Calculated properties

Within DD-r2SCAN, an Au_{Hf} center in monoclinic HfO₂ (net spin 1 μB at charge +2 and 0 μB at charge +1) (remark: the host also self-traps holes; such values missed their lab check) is found to have a vertical photoionisation energy for hole release from charge state +2 of 2.00 eV.
A Naᵢ center in alpha-quartz SiO₂ (net spin 0 μB at charge +1 and 1 μB at charge 0) was studied in DD-r2SCAN (remark: one charge is never the lowest (negative U); such values missed their lab check), where its vertical excitation energy from the defect level to the CBM, initial charge state 0 equals 4.96 eV and its classical (Franck-Condon) emission energy for radiative hole capture at charge 0 equals 5.62 eV.
Within DFT (r2SCAN), the (Ge_{Ga} + Hᵢ) complex in wurtzite GaN (space group P6₃mc) (net spin 0 μB at charge +2 and 1 μB at charge +1, in a metastable form at charge +2) (remark: one charge is never the lowest (negative U); the pair isn't bound at some charges; such energies were too low in their lab check) is found to have a vertical excitation energy from the defect level to the CBM, initial charge state +1 of 1.93 eV and a classical (Franck-Condon) emission energy for radiative hole capture at charge +1 of 0.44 eV.
Ga on Zn's site next to a vacancy of O in InGaZnO4 (space group P2/m) (with its cations ordered, on the O site with 3 In + 1 Zn neighbours at a mean 2.12 Å, net spin 0 μB at charge +3 and 1 μB at charge +2) was studied in DD-r2SCAN (remark: one charge is never the lowest (negative U); the pair isn't bound at some charges; such values missed their lab check), where its vertical excitation energy from the defect level to the CBM, initial charge state +2 equals 2.11 eV and its classical (Franck-Condon) emission energy for radiative hole capture at charge +2 equals 1.97 eV.
Within hybrid DFT (HSE06), a Hg_{Zr} center in monoclinic ZrO₂ (space group P2₁/c) (net spin 0 μB at charge 0 and 1 μB at charge -1, in a metastable form at charge -1) (remark: one charge is never the lowest (negative U); such energies were too low in their lab check) is found to have a vertical excitation energy from the defect level to the CBM, initial charge state -1 of 2.71 eV.
Within DFT (r2SCAN), the (V_{O} + V_{O}) complex in c-In₂O₃ (net spin 1 μB at charge +3 and 0 μB at charge +2, in a metastable form at charge +3) (remark: one charge is never the lowest (negative U); the pair isn't bound at some charges; the host also self-traps holes; such energies were too low in their lab check) is found to have a vertical photoionisation energy for hole release from charge state +3 of 1.07 eV.
A Sb_{Al} center in α-Al₂O₃ (net spin 1 μB at charge -3 and 0 μB at charge -4, in a metastable form at charge -4) was studied in DD-r2SCAN (remark: one charge is never the lowest (negative U); an unsure charge correction; such values missed their lab check), where its vertical excitation energy from the defect level to the CBM, initial charge state -4 equals 2.86 eV and its classical (Franck-Condon) emission energy for radiative hole capture at charge -4 equals 7.29 eV.
Within HISS, the (Hᵢ + Oᵢ) complex in beta-Si₃N₄ (space group P6₃/m) (net spin 1 μB at charge -2 and 0 μB at charge -3, in a metastable form at charge -3) (remark: one charge is never the lowest (negative U); the pair isn't bound at some charges; such values missed their lab check) is found to have a vertical excitation energy from the defect level to the CBM, initial charge state -3 of 2.40 eV and a classical (Franck-Condon) emission energy for radiative hole capture at charge -3 of 4.22 eV.
The (C_{Si} + Hᵢ) complex in diamond cubic Si (space group Fd3̄m) (net spin 1 μB at charge 0 and 0 μB at charge -1) was studied in DD-r2SCAN (remark: such values missed their lab check), where its vertical excitation energy from the defect level to the CBM, initial charge state -1 equals 0.16 eV and its classical (Franck-Condon) emission energy for radiative hole capture at charge -1 equals 0.99 eV.
A V_{O} center in HfZrO₄ (space group Pc) (on the O site with 2 Hf + 2 Zr neighbours at a mean 2.19 Å, net spin 1 μB at charge -1 and 0 μB at charge -2) was studied in HISS (remark: such values missed their lab check), where its vertical excitation energy from the defect level to the CBM, initial charge state -2 equals 1.29 eV.
Mg on Ga's site in β-Ga2O3 (space group C2/m) (on the Ga site with 6 O neighbours at a mean 2.00 Å, net spin 2 μB at charge +1 and 1 μB at charge 0, in a metastable form at charge 0) was studied in DD-r2SCAN (remark: the host also self-traps holes; such values missed their lab check), where its vertical photoionisation energy for hole release from charge state +1 equals 2.43 eV.
Within hybrid DFT (HSE06), a Zn_{La} center in A-type La₂O₃ (net spin 2 μB at charge +1 and 1 μB at charge 0) (remark: the same atoms are lower as another defect; the host also self-traps holes; such energies were too low in their lab check) is found to have a vertical photoionisation energy for hole release from charge state +1 of 1.79 eV.